{"formula": "Al at the Σ3 (112)[1-10] symmetric tilt grain boundary in fcc Cu", "case": "one solute atom per 0.63 nm²", "xc": "r²SCAN", "remark": "only its sign was checked against measurements", "ΔW_sep per solute atom (Rice-Wang), solute at the most stable site of either fracture surface, negative for embrittlement [eV]": -0.08, "change in the Griffith work of interfacial separation due to the solute (most stable site on either fracture surface) [J m⁻²]": -0.02}
{"formula": "Re at the Σ13 (510)[001] symmetric tilt grain boundary in bcc Mo", "case": "one solute atom per 0.76 nm²", "xc": "PBEsol", "remark": "only its sign in r2SCAN was checked against measurements", "ΔW_sep per solute atom (Rice-Wang), solute at the most stable site of either fracture surface, negative for embrittlement [eV]": 0.13}